Calculated properties

compound  symmetry  theory  result
half-Heusler DyNiBi  -  r2SCAN meta-GGA  e⁻ polaron eff. mass 0.64 mₑ
cristobalite-type phosphoryl nitride  I212121  r2SCAN meta-GGA  e⁻ polaron eff. mass 1.1 mₑ; polaron mass for holes 4.4 mₑ
Ca3BiP  Pnma  r²SCAN+rVV10 and r²SCAN  e⁻ polaron eff. mass 0.24 mₑ; polaron mass for holes 0.58 mₑ
Ruddlesden-Popper rubidium tetrachlorocadmate  -  r²SCAN+rVV10 and r²SCAN  e⁻ polaron eff. mass 2.1 mₑ